- PdNiSi2 in Pmc21, (010) surface plane, 17.8 Å thick layer: PBE work function 4.29 eV
- hcp Tc, (10-10) surface plane, 4.7 Å thick layer: r2SCAN density of states within about 0.2 eV of the Fermi level 1.090 states/eV per atom